{"formula": "pristine (100) facet of Cu", "case": "ordered monolayer of the phosphonic acid C18H39O3P (R-PO(OH)2 → RPO3H* + ½ H2, R = octadecyl), 5.26 molecules per nm², 2 per cell", "xc": "optB88-vdW on rev-vdW-DF2 geometries", "remark": "not checked against measurements; noisy by about 0.05 eV", "work function of the bare surface [eV]": 4.83}